Computed values

Crystal & Symmetry & Case & experiment & Method & Electron affinity [eV] \\
\hline
InAl2As3 & #44 & (010) face, thickness t = 18.7 Å & - & PBEsol+D3(BJ) & 4.3 \\
tetragonal zirconia & - & (100) face, thickness t = 9.0 Å & ZrO2 (phase not stated): electron affinity = 2.4 eV & DFT-LDA & 2.5 \\
β-NaFeO2-type magnesium silicon nitride & - & (010) face, thickness t = 6.5 Å & - & PBE0@PBE & 2.0 \\
SiCO4 & #20 & (110) face, thickness t = 4.4 Å & - & GGA-PBE & 2.2 \\